Computed values

compound & case & theory & remark & result \\
\hline
a shorted capacitor of wurtzite AlN (0001) between Pt(111) electrodes & 12 cation planes thick, fcc Pt strained to fit the film, abrupt single-domain model, at the interface that the polarization points toward & r²SCAN+rVV10 & not checked against measurements; an electrode reconstructed & interfacial Al–Pt contact density (Al in the film, Pt in the electrode) 20.0 per nm²; shortest Al(film)–Pt(electrode) distance 2.51 Å; ⟨d⟩ of Al(film)–Pt(electrode) contacts 2.70 Å \\
amorphous In-Ga oxide (In:Ga = 1:5) & O atom (bonded to 2 In and 1 Ga; 3.61 Å from the defect) at an O vacancy (charge +2; the missing O was bonded to 2 In and 2 Ga; nearest metals Ga at 2.0 Å, In at 2.4 Å, In at 3.0 Å, Ga at 3.1 Å and In at 3.3 Å) & HSE06 on r²SCAN geometries & such values missed their lab check; a learned potential made the glass; includes a lasting rearrangement of the glass & ¹⁷O quadrupole coupling constant (C_Q) 6.26 MHz \\